DFT results

Calculations on a surface O atom (bonded to 2 Si, and to Al of the adsorbate; 0.8 Å below the adsorbate-free surface's top heavy atom) beside reacted AlCl3 (split into AlCl2 (on O) and Cl (on Si)) on dried amorphous SiO<sub>2</sub> substrate with exposed, strained silicon sites and 1.4 × 10¹⁴ free OH groups per cm² (coverage 0.69 per nm²) with r2SCAN ΔSCF on r2SCAN+rVV10 geometries (remark: its lab check passed, but had no case like this; one small patch, and a learned potential made the glass; the surface is metastable, as it has a lower form; other products may be lower) yield a BE(O 1s) relative to E<sub>vac</sub> of the surface prior to adsorption (single-line experimental calibration) of 539.21 eV, an O 1s BE shift from the substrate signal of 1.04 eV, an O 1s core-level shift excluding final-state screening, relative to the same line of the substrate of 1.41 eV and an O 1s final-state shift vs. the substrate line of -0.37 eV. Calculations on a surface O atom (bonded to H and 2 Al, and to In of the adsorbate; donating 2 H bonds to O; level with the adsorbate-free surface's top heavy atom; one of 2 alike) beside intact adsorbed InCl3 on hydroxylated α-Al<sub>2</sub>O<sub>3</sub>(0001) termination with 15.3 μ-OH/nm² (coverage 0.73 per nm²) with PBEsol ΔSCF on r2SCAN+rVV10 geometries (remark: its lab check passed, but had no case like this) yield a BE(O 1s) relative to E<sub>vac</sub> of the surface prior to adsorption (single-line experimental calibration) of 535.92 eV and an O 1s BE shift from the substrate signal of 1.58 eV.